Calculated properties

ordered Ta₀.₄Nb₀.₆C (space group R3̄m) was studied in PBEsol, where its density of states within about 0.2 eV of the Fermi level equals 0.361 states/eV per atom.
ZrTa2C3 (space group P-3m1) was studied in PBE, where its volume equals 11.7 Å³/atom.
Within PBEsol, Co3PdSi4 (space group R3) (at 16 GPa) is found to have a density of states within about 0.2 eV of the Fermi level of 0.398 states/eV per atom.
Within PBE, Ta₂CSi (space group Pmmn) is found to have a density of states within about 0.2 eV of the Fermi level of 0.533 states/eV per atom.